{"formula": "Br1 Cl1", "sg": "Cmcm, #63", "xc": "hybrid DFT (HSE06)", "calculated VBM–CBM gap [eV]": 2.98}